Relaxed structures from a DFT study of Co (P63/mmc); under a constant hydrostatic pressure of 8 GPa, in shear on (0001) along [1-100]

They can include metastable forms, forms that only their symmetry keeps from distorting, and reference structures, such as a clean host or a free molecule. Many lattices were held, and may come from another functional.

The crystal (Co, net moment 3.1 μB), relaxed in PBEsol with its shear strain held at 1.4% and its other strains free, under a hydrostatic pressure of 8 GPa:
{"group": "C2/m", "cell": {"a": 4.213, "b": 2.433, "c": 3.93, "beta": 90.8}, "sites": [["Co", "4i", 0.1668, 0.5, 0.25]]}

The crystal (Co, net moment 3.1 μB), relaxed in PBEsol with its shear strain held at 3.5% and its other strains free, under a hydrostatic pressure of 8 GPa:
{"group": "C2/m", "cell": {"a": 4.21, "b": 2.435, "c": 3.934, "beta": 92.0}, "sites": [["Co", "4i", 0.1675, 0.5, 0.25]]}

The crystal (Co, net moment 3.1 μB), relaxed in PBEsol with its shear strain held at 7% and its other strains free, under a hydrostatic pressure of 8 GPa:
{"group": "C2/m", "cell": {"a": 4.196, "b": 2.442, "c": 3.951, "beta": 93.99}, "sites": [["Co", "4i", 0.171, 0.5, 0.2495]]}

The crystal (Co, net moment 3.1 μB), relaxed in PBEsol with its shear strain held at 10.5% and its other strains free, under a hydrostatic pressure of 8 GPa:
{"group": "C2/m", "cell": {"a": 4.167, "b": 2.458, "c": 3.974, "beta": 95.96}, "sites": [["Co", "4i", 0.1801, 0.5, 0.7475]]}

The crystal (Co, net moment 3.2 μB), relaxed in PBEsol with its shear strain held at 14% and its other strains free, under a hydrostatic pressure of 8 GPa:
{"group": "C2/m", "cell": {"a": 4.121, "b": 2.495, "c": 3.99, "beta": 97.92}, "sites": [["Co", "4i", 0.1972, 0.5, 0.2459]]}

The crystal (Co, net moment 3.1 μB), relaxed in PBEsol with its shear strain held at 8.75% and its other strains free, under a hydrostatic pressure of 8 GPa:
{"group": "C2/m", "cell": {"a": 4.184, "b": 2.448, "c": 3.962, "beta": 94.98}, "sites": [["Co", "4i", 0.1745, 0.5, 0.2487]]}

The crystal (Co, net moment 3.1 μB), relaxed in PBEsol with its shear strain held at 9.55% and its other strains free, under a hydrostatic pressure of 8 GPa:
{"group": "C2/m", "cell": {"a": 4.177, "b": 2.452, "c": 3.967, "beta": 95.43}, "sites": [["Co", "4i", 0.1768, 0.5, 0.2482]]}

The crystal (Co, net moment 3.4 μB), relaxed in r2SCAN with its shear strain held at 1.4% and its other strains free, under a hydrostatic pressure of 8 GPa:
{"group": "C2/m", "cell": {"a": 4.231, "b": 2.445, "c": 3.97, "beta": 90.8}, "sites": [["Co", "4i", 0.167, 0.5, 0.75]]}

The crystal (Co, net moment 3.5 μB), relaxed in r2SCAN with its shear strain held at 3.5% and its other strains free, under a hydrostatic pressure of 8 GPa:
{"group": "C2/m", "cell": {"a": 4.214, "b": 2.455, "c": 3.987, "beta": 92.0}, "sites": [["Co", "4i", 0.1728, 0.5, 0.7444]]}

The crystal (Co, net moment 3.5 μB), relaxed in r2SCAN with its shear strain held at 7% and its other strains free, under a hydrostatic pressure of 8 GPa:
{"group": "C2/m", "cell": {"a": 4.194, "b": 2.47, "c": 3.998, "beta": 93.98}, "sites": [["Co", "4i", 0.1798, 0.5, 0.744]]}

The crystal (Co, net moment 3.5 μB), relaxed in r2SCAN with its shear strain held at 2.45% and its other strains free, under a hydrostatic pressure of 8 GPa:
{"group": "C2/m", "cell": {"a": 4.22, "b": 2.451, "c": 3.984, "beta": 91.4}, "sites": [["Co", "4i", 0.1708, 0.5, 0.7446]]}

The crystal (Co, net moment 3.5 μB), relaxed in r2SCAN with its shear strain held at 5.25% and its other strains free, under a hydrostatic pressure of 8 GPa:
{"group": "C2/m", "cell": {"a": 4.204, "b": 2.462, "c": 3.992, "beta": 92.99}, "sites": [["Co", "4i", 0.1762, 0.5, 0.7442]]}

The crystal (Co, net moment 3.5 μB), relaxed in r2SCAN with its shear strain held at 6.12% and its other strains free, under a hydrostatic pressure of 8 GPa:
{"group": "C2/m", "cell": {"a": 4.199, "b": 2.466, "c": 3.995, "beta": 93.49}, "sites": [["Co", "4i", 0.178, 0.5, 0.7441]]}

The crystal (Co, net moment 3.5 μB), relaxed in r2SCAN with its shear strain held at 7.88% and its other strains free, under a hydrostatic pressure of 8 GPa:
{"group": "C2/m", "cell": {"a": 4.188, "b": 2.475, "c": 4.001, "beta": 94.48}, "sites": [["Co", "4i", 0.182, 0.5, 0.244]]}

The crystal (Co, net moment 3.5 μB), relaxed in r2SCAN with its shear strain held at 9.19% and its other strains free, under a hydrostatic pressure of 8 GPa:
{"group": "C2/m", "cell": {"a": 4.173, "b": 2.486, "c": 4.004, "beta": 95.23}, "sites": [["Co", "4i", 0.1864, 0.5, 0.244]]}

The crystal (Co, net moment 3.5 μB), relaxed in r2SCAN with its shear strain held at 8.75% and its other strains free, under a hydrostatic pressure of 8 GPa:
{"group": "C2/m", "cell": {"a": 4.18, "b": 2.481, "c": 4.003, "beta": 94.98}, "sites": [["Co", "4i", 0.1846, 0.5, 0.744]]}

The crystal (Co, net moment 3.5 μB), relaxed in r2SCAN with its shear strain held at 8.29% and its other strains free, under a hydrostatic pressure of 8 GPa:
{"group": "C2/m", "cell": {"a": 4.184, "b": 2.477, "c": 4.002, "beta": 94.72}, "sites": [["Co", "4i", 0.1832, 0.5, 0.744]]}

The crystal (Co, net moment 3.2 μB), relaxed in RPBE with its shear strain held at 1.4% and its other strains free, under a hydrostatic pressure of 8 GPa:
{"group": "C2/m", "cell": {"a": 4.304, "b": 2.486, "c": 4.019, "beta": 90.8}, "sites": [["Co", "4i", 0.1668, 0.5, 0.75]]}

The crystal (Co, net moment 3.2 μB), relaxed in RPBE with its shear strain held at 3.5% and its other strains free, under a hydrostatic pressure of 8 GPa:
{"group": "C2/m", "cell": {"a": 4.3, "b": 2.487, "c": 4.024, "beta": 92.0}, "sites": [["Co", "4i", 0.1677, 0.5, 0.7499]]}

The crystal (Co, net moment 3.2 μB), relaxed in RPBE with its shear strain held at 7% and its other strains free, under a hydrostatic pressure of 8 GPa:
{"group": "C2/m", "cell": {"a": 4.281, "b": 2.497, "c": 4.042, "beta": 93.99}, "sites": [["Co", "4i", 0.1725, 0.5, 0.7489]]}

The crystal (Co, net moment 3.3 μB), relaxed in RPBE with its shear strain held at 10.5% and its other strains free, under a hydrostatic pressure of 8 GPa:
{"group": "C2/m", "cell": {"a": 4.245, "b": 2.522, "c": 4.062, "beta": 95.96}, "sites": [["Co", "4i", 0.1843, 0.5, 0.7464]]}

The crystal (Co, net moment 3.2 μB), relaxed in RPBE with its shear strain held at 5.25% and its other strains free, under a hydrostatic pressure of 8 GPa:
{"group": "C2/m", "cell": {"a": 4.293, "b": 2.491, "c": 4.032, "beta": 93.0}, "sites": [["Co", "4i", 0.1693, 0.5, 0.7496]]}

The crystal (Co, net moment 3.2 μB), relaxed in RPBE with its shear strain held at 6.12% and its other strains free, under a hydrostatic pressure of 8 GPa:
{"group": "C2/m", "cell": {"a": 4.288, "b": 2.494, "c": 4.037, "beta": 93.49}, "sites": [["Co", "4i", 0.1707, 0.5, 0.7493]]}

The crystal (Co, net moment 3.3 μB), relaxed in RPBE with its shear strain held at 9.53% and its other strains free, under a hydrostatic pressure of 8 GPa:
{"group": "C2/m", "cell": {"a": 4.256, "b": 2.513, "c": 4.058, "beta": 95.42}, "sites": [["Co", "4i", 0.1803, 0.5, 0.247]]}

The crystal (Co, net moment 3.2 μB), relaxed in RPBE with its shear strain held at 8.57% and its other strains free, under a hydrostatic pressure of 8 GPa:
{"group": "C2/m", "cell": {"a": 4.267, "b": 2.506, "c": 4.052, "beta": 94.88}, "sites": [["Co", "4i", 0.1769, 0.5, 0.7477]]}
